{"formula": "linnaeite (tricobalt tetrasulfide)", "xc": "LDA", "magnetic moment [μB per atom]": 0.00}
{"formula": "rock salt gadolinium arsenide", "xc": "HSE06+D3", "remark": "in its own antiferromagnetic order", "magnetic moment [μB per atom]": 0.00}
{"formula": "TiB (titanium monoboride)", "sg": "Pnma, No. 62", "xc": "optB88-vdW", "magnetic moment [μB per atom]": 0.00}
{"formula": "V6O13", "sg": "C2/m", "xc": "rVV10", "magnetic moment [μB per atom]": 0.21}